DFT results

At the r²SCAN level, the (100) surface of Sc3AlN (Pm-3m) shows a surface energy of 1.5 J/m².
At the r²SCAN level, a (112)-oriented surface of FeSm2CaS5 (I4/mcm) shows a surface energy of 0.5 J/m².
At the r²SCAN level, the (10-13) surface of TaNi15Si24 (P3m1) (no spin) shows a surface energy of 1.6 J/m².
In the lab, GaP (F-43m) shows a surface energy of 2.6 J/m² (single crystal, (100) face, indentation bend fracture). According to r²SCAN+rVV10, the (10-13) surface of wurtzite GaP (P63mc) has a surface energy of 1.2 J/m².
According to r²SCAN, the (011) surface of WNi (P21/m) (no spin) has a surface energy of 3.1 J/m².
At the r²SCAN level, a (010)-oriented surface of Ir2SrO6 (Pnma) shows a surface energy of 1.1 J/m².
At the r²SCAN level, a (20-21)-oriented surface of In3Rh2Y3 (P-62m) shows a surface energy of 1.1 J/m².
At the r²SCAN level, the (010) surface of CaAlO(BO3) (Ccc2) shows a surface energy of 0.4 J/m².
At the r²SCAN level, a (11-23)-oriented surface of Ni5Ba6O15 (R32) (remark: may be polar) shows a surface energy of 1.1 J/m².
At the r²SCAN level, a (0001)-oriented surface of VIn8Y7Te16 (R-3m) shows a surface energy of 0.2 J/m².
According to r²SCAN, a (20-21)-oriented surface of IrB (P-6m2) has a surface energy of 2.1 J/m².
At the r²SCAN+rVV10 level, a (11-20)-oriented surface of ordered In0.5Al0.5N (P3m1) shows a surface energy of 1.7 J/m².
At the r²SCAN+rVV10 level, a (11-21)-oriented surface of GaI3O9 (P6_3) shows a surface energy of 0.8 J/m².
According to r²SCAN+rVV10, the (112) surface of SrNd2Se4 (I-42d) has a surface energy of 0.8 J/m².
According to r²SCAN+rVV10, a (100)-oriented surface of Bi2Pb2S5 (Pnma) has a surface energy of 0.3 J/m².
At the r²SCAN level, a (110)-oriented surface of Ga3ZnCa (I4mm) shows a surface energy of 0.9 J/m².
According to r²SCAN, a (110)-oriented surface of Cu3Pd4 (C2/m) has a surface energy of 1.6 J/m².
At the r²SCAN level, a (101)-oriented surface of InZnCu14 (P4/mmm) shows a surface energy of 1.4 J/m².
In the lab, Pt (Fm-3m) shows a mean surface energy of 2.28 J/m² (solid at melting point). At the r²SCAN level, a (110)-oriented surface of Pt (Fm-3m) shows a surface energy of 1.9 J/m².
According to r²SCAN, a (10-13)-oriented surface of BeZrB (P6_3/mmc) has a surface energy of 2.7 J/m².
At the r²SCAN+rVV10 level, the (11-20) surface of ferroelectric LiTaO3 (R3c) shows a surface energy of 1.7 J/m².
According to GGA-PBEsol, a (10-12)-oriented surface of ZrN (P6_3/mmc) has a surface energy of 2.2 J/m².
According to r²SCAN, a (113)-oriented surface of La3SiO2N3 (Fmm2) has a surface energy of 1.3 J/m².
At the r²SCAN level, a (110)-oriented surface of AlIrTiLi (F-43m) shows a surface energy of 1.9 J/m².
According to r²SCAN, a (110)-oriented surface of Fe14MnSi (Cmmm) has a surface energy of 2.4 J/m².
According to r²SCAN+rVV10, a (22-3)-oriented surface of BeSiAsP (Cc) has a surface energy of 1.3 J/m².
According to r²SCAN+rVV10, a (110)-oriented surface of Ce2SbTe (P4/mmm) has a surface energy of 0.6 J/m².
At the r²SCAN level, the (001) surface of Hf3CuGa3 (Cmcm) shows a surface energy of 1.8 J/m².
At the r²SCAN level, a (001)-oriented surface of Ga15AuIr24La8 (Cmm2) shows a surface energy of 1.8 J/m².
At the r²SCAN level, a (111)-oriented surface of ordered Hf0.5Zr2.5Si2 (P4/m) shows a surface energy of 2.1 J/m².
At the r²SCAN level, a (100)-oriented surface of AlIrMg2 (F-43m) shows a surface energy of 1.0 J/m².
At the r²SCAN level, a (10-1)-oriented surface of V5ZrC6 (C2/m) shows a surface energy of 1.3 J/m².